Computed values

At the r2SCAN+rVV10 level, a single Pt adatom on monolayer WS₂ under 3% of biaxial tension shows a closest S separation at the diffusion saddle point (lowest-barrier hop) of 2.11 Å, a saddle-point height over the outermost atom of the clean surface, lowest-energy hopping path of 1.74 Å, a net Bader charge at the saddle point of the lowest-energy hopping path of -0.03 e and a magnitude of the adatom's Hirshfeld magnetic moment (spin only) at the easiest hop's transition state of 0.00 μ_B.